First-principles data

r2SCAN predicts that HgRbCsTe (P4̄3m, No. 215) has an electron effective mass m* of 0.36 m₀.

SevenNet-l3i5 (machine-learned potential) predicts that AgAu₄Pd (F4̄3m, No. 216) has a frequency of the lowest Γ-point optical mode (negative values denote imaginary frequencies) of -42.52 cm⁻¹.

r2SCAN+D3(BJ) gives Hf3ZrS8 (R-3m) (+3.6% uniaxial strain along [1-100], other dimensions held) an orientationally averaged effective hole mass (harmonic average) of 0.838 m₀ and a uniaxial stress (tension positive) of 4.953 GPa.

GW (G0W0@PBE) predicts that LiYBaSe₃ (P2₁/m, No. 11) has a calculated VBM–CBM gap of 2.55 eV.

OFR2 gives Al₄Pt₂Ti (R3̄m, No. 166) ((112̄0) biaxial strain, ε = +1.5%) a net magnetization of 0.13 μB/atom.

r2SCAN gives Ru₂Mo₃Nb₄ (P3̄m1, No. 164) an electronic density of states near the Fermi level (within about 0.2 eV) of 0.589 states/eV per atom.

LAK predicts that Al₆CuTi₂Pt₃ (Cmmm, No. 65) has an electronic density of states near the Fermi level (within about 0.4 eV) of 0.439 states/eV per atom.

r2SCAN gives Au₂AgCsSe₂ (C2/c, No. 15) a crystal density of 6.853 g/cm³, a nearest-neighbor distance averaged over all atoms of 2.671 Å, an a-axis length of 15.67 Å, a b of 6.032 Å, a c of 10.94 Å and a conventional unit cell angle β of 132.0 °.